Simulation summary

| formula | symmetry | case | theory | remark | result | observed |
|---|---|---|---|---|---|---|
| CsSnH | P21/m | - | HSE06 | - | frequency of the lowest Γ-point optical mode (negative values denote imaginary frequencies) 45.39 cm-1 | - |
| Sc8Zr2LiZn | I4/mmm | - | PBEsol | - | frequency of the lowest Γ-point optical mode (negative values denote imaginary frequencies) 73.73 cm-1 | - |
| dhcp palladium | - | +1.6% strain along the [11-20] axis, no transverse cell relaxation | PBEsol | - | frequency of the lowest Γ-point optical mode (negative values denote imaginary frequencies) 54.27 cm-1 | - |
| monoclinic ZrTiTe4 | C2/m | -1.2% axial strain in the [100] direction | rVV10 | - | frequency of the lowest Γ-point optical mode (negative values denote imaginary frequencies) 46.97 cm-1 | - |
| orthorhombic Al4NP2Bi | Pmm2 | - | PBEsol | - | frequency of the lowest Γ-point optical mode (negative values denote imaginary frequencies) 40.27 cm-1 | - |
| orthorhombic PbCd2S2Se | Cmc21 | - | r2SCAN | - | frequency of the lowest Γ-point optical mode (negative values denote imaginary frequencies) 36.24 cm-1 | - |
| Y10PN | P2/m | +3% biaxial strain in the (001) plane, other dimensions held | PBEsol | - | frequency of the lowest Γ-point optical mode (negative values denote imaginary frequencies) 33.28 cm-1 | - |
| γ-indium monoselenide | R3m | -1% equibiaxial strain in (0001) | r²SCAN+D3(BJ) | - | frequency of the lowest Γ-point optical mode (negative values denote imaginary frequencies) 40.56 cm-1; orientation-averaged phonon thermal conductivity at room temperature 8.861 W/m-K; κ_lat ⊥ c at room temperature 12.51 W/m-K; lattice thermal conductivity in the c direction at room temperature 1.568 W/m-K; isotopically pure lattice thermal conductivity κ_pure at room temperature, averaged over x, y and z 9.055 W/m-K | unstrained InSe (γ, R3m): thermal conductivity = 0.76 W/(m K) (along c), thermal conductivity = 10.42 W/(m K) (in the basal plane) |
| monoclinic Cs3In2I5 | C2/m | - | PBEsol | - | frequency of the lowest Γ-point optical mode (negative values denote imaginary frequencies) 27.57 cm-1 | - |
| rhombohedral Hg4Se3Te | R3m | -1.2% equibiaxial strain in (11-20) | r2SCAN | - | frequency of the lowest Γ-point optical mode (negative values denote imaginary frequencies) 14.75 cm-1 | - |
| ZnCd2S3 | P-3m1 | - | r²SCAN+D3(BJ)-ATM | - | frequency of the lowest Γ-point optical mode (negative values denote imaginary frequencies) 57.88 cm-1 | - |
| rhombohedral CsLaSeTe | R3m | - | PET-OMAD-S (machine-learned potential) | - | frequency of the lowest Γ-point optical mode (negative values denote imaginary frequencies) 51.83 cm-1; orientation-averaged phonon thermal conductivity at room temperature 1.328 W/m-K; κ_lat ⊥ c at room temperature 1.371 W/m-K; lattice thermal conductivity in the c direction at room temperature 1.243 W/m-K; isotopically pure lattice thermal conductivity κ_pure at room temperature, averaged over x, y and z 1.332 W/m-K | - |
| triclinic Ba2LaRuO6 | P-1 | -0.5% equibiaxial strain in (100) | r2SCAN | not the ground state | frequency of the lowest Γ-point optical mode (negative values denote imaginary frequencies) 27.41 cm-1 | - |
| rhombohedral Mo2InC | R3m | - | PET-MAD-S 1.6 (machine-learned potential) | - | frequency of the lowest Γ-point optical mode (negative values denote imaginary frequencies) 84.02 cm-1 | - |
| trigonal ZrSnS3Te | P3m1 | - | rVV10 | - | frequency of the lowest Γ-point optical mode (negative values denote imaginary frequencies) 22.84 cm-1 | - |
| Na2SrPbCl6 | R3 | - | r2SCAN | - | frequency of the lowest Γ-point optical mode (negative values denote imaginary frequencies) 62.54 cm-1; ⟨ε∞⟩ 2.853; long-wavelength index of refraction (isotropic average) 1.689; ne − no -0.013 | - |